{"formula": "1T-titanium(IV) sulfide", "case": "V_S⁰, Ti-rich limit, 27-atom supercell", "xc": "r²SCAN+rVV10", "remark": "doubtful: it includes the strain energy of another functional's geometry", "E_f [eV]": 0.00}
{"formula": "cubic indium(III) arsenide", "sg": "Pa3̄", "case": "(001) surface, d_slab = 3.8 Å", "xc": "r2SCAN", "calculated minimum vertical band gap [eV]": 2.135, "lab value": "bulk InAs (zinc blende, F-43m): band gap = 0.36 eV"}
{"formula": "tetragonal Li₂LuCl₅", "sg": "I4/m", "case": "(100) surface, d_slab = 8.1 Å", "xc": "LDA", "E_vac − E_CBM [eV]": 4.25}
{"formula": "Ta2NbC3", "sg": "P-3m1", "case": "(10-10) surface, 8.1 Å film", "xc": "LDA", "surface formation energy [J m-2]": 3.86}
{"formula": "tetragonal CoNiAl₂", "sg": "P4/mmm", "case": "(110) surface, d_slab = 10.2 Å", "xc": "MEAM (force field)", "surface formation energy [J m-2]": 1.49}
{"formula": "orthorhombic Sr₅CdO₆", "sg": "Pmmm", "xc": "PBE+D3", "remark": "doubtful: it includes the strain energy of another functional's geometry", "enthalpy of formation [eV/atom]": -2.52}
{"formula": "spinel ZnCr₂Se₄", "xc": "PBE", "largest on-site spin moment [μ_B]": 2.966, "lab value": "ordered moment = 3 μB (for Cr, 4.2 K)"}
{"formula": "monoclinic HfGeZrTiO₈", "sg": "P2", "xc": "PBEsol", "polycrystalline shear modulus in the Voigt-Reuss-Hill approximation [GPa]": 52.21, "Hill-averaged Young's modulus [GPa]": 143.4, "maximum zone-centre vibrational frequency of the computational cell [cm^-1]": 814.5, "formation energy referenced to the C222 phases of Hf₂ZrTiO₈ and Ge₂ZrTiO₈ [meV atom⁻¹]": 7.938, "Poisson's ratio from the Hill-averaged bulk and shear moduli": 0.373, "speed of sound (longitudinal, polycrystalline) [km s⁻¹]": 6.695}